DFT results

compound; symmetry; method; result
Eu₂TeI₂; R-3m, rhombohedral; r2SCAN+rVV10; "Bader partial charge averaged over Eu sites 1.43 e; Bader partial charge averaged over Te sites -1.41 e; Bader partial charge averaged over I sites -0.73 e"
Pd3Pt3In2; Pmmm; r²SCAN; "Bader partial charge averaged over Pd sites -0.18 e; Bader partial charge averaged over Pt sites -0.50 e; Bader partial charge averaged over In sites 1.01 e"
Ba₆RhPt; R-3, rhombohedral; r²SCAN; "Bader partial charge averaged over Ba sites 0.72 e; Bader partial charge averaged over Rh sites -2.20 e; Bader partial charge averaged over Pt sites -2.09 e"
Mg₃Cu₄Al₂; C2/m, monoclinic; r²SCAN; "Bader partial charge averaged over Mg sites 1.57 e; Bader partial charge averaged over Cu sites -1.41 e; Bader partial charge averaged over Al sites 0.47 e"
Sc5As2; C2/c; r²SCAN; "Bader partial charge averaged over Sc sites 0.92 e; Bader partial charge averaged over As sites -2.31 e"
Ba₂ZnZrSe₅; Cmc2₁, orthorhombic; r2SCAN+rVV10; "Bader partial charge averaged over Ba sites 1.44 e; Bader partial charge averaged over Zn sites 0.78 e; Bader partial charge averaged over Zr sites 2.07 e; Bader partial charge averaged over Se sites -1.15 e"
BaPd₆As₄; P-6m2, hexagonal; r²SCAN; "Bader partial charge averaged over Ba sites 1.24 e; Bader partial charge averaged over Pd sites -0.12 e; Bader partial charge averaged over As sites -0.13 e"
La₂ZrIrP₂O₂; P-4m2, tetragonal; r²SCAN; "Bader partial charge averaged over La sites 2.02 e; Bader partial charge averaged over Zr sites 1.72 e; Bader partial charge averaged over Ir sites -0.85 e; Bader partial charge averaged over P sites -1.10 e; Bader partial charge averaged over O sites -1.35 e"
MgAu2Al3; Pmc21; r²SCAN; "Bader partial charge averaged over Mg sites 1.61 e; Bader partial charge averaged over Au sites -3.16 e; Bader partial charge averaged over Al sites 1.57 e"
Sc3Mg2Ni2; Cmmm; r²SCAN; "Bader partial charge averaged over Sc sites 1.19 e; Bader partial charge averaged over Mg sites -0.14 e; Bader partial charge averaged over Ni sites -1.65 e"
Ba₅AgZn₂; I4/mcm, tetragonal; r²SCAN; "Bader partial charge averaged over Ba sites 0.86 e; Bader partial charge averaged over Ag sites -1.79 e; Bader partial charge averaged over Zn sites -1.23 e"
Mg6RhAg; I4/mmm; r²SCAN; "Bader partial charge averaged over Mg sites 0.92 e; Bader partial charge averaged over Rh sites -3.67 e; Bader partial charge averaged over Ag sites -1.82 e"
Ti₆FePd; C2/m, monoclinic; r²SCAN; "Bader partial charge averaged over Ti sites 0.60 e; Bader partial charge averaged over Fe sites -1.79 e; Bader partial charge averaged over Pd sites -1.84 e"
TaMn₄Ni₁₅; P4/mmm, tetragonal; r²SCAN; "Bader partial charge averaged over Ta sites 1.36 e; Bader partial charge averaged over Mn sites 0.68 e; Bader partial charge averaged over Ni sites -0.27 e"
Ba4Ti11O26; P1; r²SCAN; "Bader partial charge averaged over Ba sites 1.65 e; Bader partial charge averaged over Ti sites 2.30 e; Bader partial charge averaged over O sites -1.23 e"
SeI₃; C2/m, monoclinic; r2SCAN+rVV10; "Bader partial charge averaged over Se sites 0.03 e; Bader partial charge averaged over I sites -0.01 e"
Rb₂MgPu₂S₆; C2/m, monoclinic; r2SCAN+rVV10; "Bader partial charge averaged over Rb sites 0.82 e; Bader partial charge averaged over Mg sites 1.71 e; Bader partial charge averaged over Pu sites 1.98 e; Bader partial charge averaged over S sites -1.22 e"
rubidium calcium niobate; P4/mmm, tetragonal; r²SCAN; "Bader partial charge averaged over Rb sites 0.90 e; Bader partial charge averaged over Ca sites 1.65 e; Bader partial charge averaged over Nb sites 2.86 e; Bader partial charge averaged over O sites -1.28 e"
V₂O₂(OH)₃; Cm, monoclinic; r2SCAN+U+rVV10; "Bader partial charge averaged over V sites 2.08 e; Bader partial charge averaged over O sites -1.22 e; Bader partial charge averaged over H sites 0.65 e"
Mg₂Rh₅BeB₂; P4/mbm, tetragonal; r²SCAN; "Bader partial charge averaged over Mg sites 1.63 e; Bader partial charge averaged over Rh sites -0.92 e; Bader partial charge averaged over Be sites 1.41 e; Bader partial charge averaged over B sites -0.03 e"
CoNi₄Al₅; P4/mmm, tetragonal; r²SCAN; "Bader partial charge averaged over Co sites -2.13 e; Bader partial charge averaged over Ni sites -1.86 e; Bader partial charge averaged over Al sites 1.91 e"
BaNi2Sn2; C2/m; r²SCAN; "Bader partial charge averaged over Ba sites 1.27 e; Bader partial charge averaged over Ni sites -0.48 e; Bader partial charge averaged over Sn sites -0.15 e"
Sr₃IrSn₃; C2/m, monoclinic; r²SCAN; "Bader partial charge averaged over Sr sites 1.35 e; Bader partial charge averaged over Ir sites -1.57 e; Bader partial charge averaged over Sn sites -0.82 e"
HfZr₅C₅; C2/m, monoclinic; r²SCAN; "Bader partial charge averaged over Hf sites 2.04 e; Bader partial charge averaged over Zr sites 1.70 e; Bader partial charge averaged over C sites -2.11 e"